| formula | symmetry | case | functional | remark | W_sep(with Cr) − W_sep(pure) per Cr atom for rigid cleavage [eV] | ideal cleavage strength (rigid separation, estimated at the opening where the r2SCAN stress peaks) [GPa] | relative change in peak traction compared with the pure crystal, estimated at the r2SCAN peak opening [%] |
|---|---|---|---|---|---|---|---|
| cubic Cu | No. 225 | cleavage fracture on a (111) plane decorated with Cr_Cu substitutional defects, 4.52 Cr per nm² or 1 per 4 primitive cells of the plane, neutral cell, cut between atomic planes 2.06 Å apart | RPBE on rescaled r2SCAN geometries | not checked against measurements | 0.12 | 17.6 | 1.8 |